DFT results

Pd4AgGaP (space group P4/mmm, no. 123), using the Pd4CuGaP cell parameters | r2SCAN-L | DOS within ~0.2 eV of E_F: 0.474 states/eV per atom